Calculated properties

crystal, case, functional, remark, result
amorphous Al2O3 between TiN(001) electrodes, "interstitial O (1.9 Å into the amorphous Al2O3 from the electrode's outer plane; nearest its centre are O at 0.0 Å, Al at 1.9 Å and Al at 1.9 Å) in a stack", PBEsol on r²SCAN geometries, "atoms' shifts narrowly missed their lab check; one small model of the interface; the stack has a lower, rebuilt form; includes a wider rearrangement of the stack", "defect-induced O 1s XPS binding energy shift in the initial-state approximation for the one atom of the lower-valued of 2 types located 3.1 Å from the center of the defect -0.32 eV; defect-induced O 1s BE shift without final-state effects (one atom 3.1 Å from the defect center, higher signed value of the 2 site types there) -0.15 eV; defect-induced initial-state Al 2p CLS of a single atom at 3.2 Å from the centre of the defect -0.81 eV"
SiO2 on Si0.5Ge0.5(001) biaxially strained to the Si lattice constant, "O dangling bond (backed by one Si) (charge -1; 5.5 Å into the amorphous SiO2 from the interface; nearest its centre are O at 0.0 Å, Si at 1.5 Å and O at 2.7 Å) in a stack", PBEsol on HSE06 geometries, atoms' shifts narrowly missed their lab check; one small model of the interface; the alloy is an ordered stand-in, defect-induced initial-state O 1s CLS of a single atom at 3.7 Å from the centre of the defect -0.76 eV; defect-induced initial-state Si 2p CLS of a single atom at 3.8 Å from the centre of the defect -0.83 eV; defect-induced initial-state O 1s CLS of a single atom at 3.9 Å from the centre of the defect -0.77 eV; defect-induced initial-state O 1s CLS of a single atom at 4.0 Å from the centre of the defect -0.66 eV; defect-induced initial-state O 1s CLS of a single atom at 4.2 Å from the centre of the defect -0.57 eV
SiO2 film on (1-100)-oriented 4H-SiC, "interstitial H (charge 0; spin moment 1 μB; 1.8 Å into the amorphous SiO2 from the interface; nearest its centre are H at 0.0 Å, O at 1.0 Å and O at 2.0 Å) in a stack", PBEsol on HSE06 geometries, "atoms' shifts narrowly missed their lab check; one small model of the interface; its carriers may lie in a trap of the stack's own; the H stays a proton, with its electrons on the stack's own atoms", defect-induced initial-state O 1s CLS of a single atom at 3.3 Å from the centre of the defect 0.07 eV; defect-induced initial-state O 1s CLS of a single atom at 3.4 Å from the centre of the defect 0.11 eV; defect-induced initial-state C 1s CLS of a single atom at 3.4 Å from the centre of the defect -0.05 eV; defect-induced initial-state Si 2p CLS of a single atom at 3.5 Å from the centre of the defect 0.10 eV
all-amorphous HfO2-on-In3GaZn2O8 stack, "interstitial O (charge 0; 0.4 Å into the amorphous In3GaZn2O8 from the interface; nearest its centre are O at 0.0 Å, O at 1.5 Å and Zn at 2.1 Å) in a stack", PBEsol on HSE06 geometries, atoms' shifts narrowly missed their lab check; one small model of the interface, defect-induced initial-state O 1s binding-energy shift for one atom 2.8 Å from the defect center (2nd highest value among 3 site types at that distance) -0.12 eV; initial-state O 1s core-level shift (CLS) in binding energy due to the defect for a single atom at 2.8 Å from its centre (highest in value of 3 inequivalent sites there) 0.01 eV; defect-induced initial-state O 1s CLS of a single atom at 2.9 Å from the centre of the defect 0.09 eV; average initial-state O 1s BE shift due to the defect for 2 atoms 3.1 Å from its center 0.00 eV; defect-induced initial-state Hf 4f CLS of a single atom at 3.2 Å from the centre of the defect 0.01 eV; defect-induced initial-state Ga 2p CLS of a single atom at 3.3 Å from the centre of the defect 0.02 eV
amorphous Al2O3 on amorphous In3GaZn2O8, "In vacancy with added 2 H (charge -1; 2.0 Å into the amorphous In3GaZn2O8 from the interface; nearest its centre are H at 1.2 Å, H at 1.3 Å and O at 1.9 Å) in a stack", PBEsol on HSE06 geometries, atoms' shifts narrowly missed their lab check; one small model of the interface, defect-induced initial-state O 1s CLS of a single atom at 1.9 Å from the centre of the defect 0.43 eV; defect-induced initial-state O 1s CLS of a single atom at 2.0 Å from the centre of the defect 0.13 eV; defect-induced initial-state O 1s CLS of a single atom at 2.3 Å from the centre of the defect -0.81 eV; defect-induced initial-state O 1s CLS of a single atom at 2.4 Å from the centre of the defect -0.90 eV; defect-induced initial-state O 1s CLS of a single atom at 2.7 Å from the centre of the defect -0.90 eV; defect-induced initial-state Zn 2p CLS of a single atom at 3.0 Å from the centre of the defect -0.43 eV
Hf0.5Zr0.5O2/SiO2 on Si(001), "O vacancy (charge +2; 0.9 Å into the amorphous Hf0.5Zr0.5O2 from the SiO2/Hf0.5Zr0.5O2 interface nearest the channel's lower face; nearest its centre are O at 2.1 Å, Zr at 2.2 Å and O at 2.3 Å) in a stack", PBEsol on HSE06 geometries, atoms' shifts narrowly missed their lab check; one small model of the interface; includes a wider rearrangement of the stack; atoms move off their sites, defect-induced initial-state O 1s CLS of a single atom at 2.1 Å from the centre of the defect 0.54 eV; defect-induced initial-state Zr 3d CLS of a single atom at 2.2 Å from the centre of the defect -0.04 eV; average initial-state O 1s BE shift due to the defect for 2 atoms 2.3 Å from its center 0.31 eV; defect-induced initial-state Zr 3d CLS of a single atom at 2.4 Å from the centre of the defect -0.07 eV; defect-induced initial-state O 1s CLS of a single atom at 2.7 Å from the centre of the defect 0.21 eV; defect-induced initial-state O 1s CLS of a single atom at 2.8 Å from the centre of the defect -0.17 eV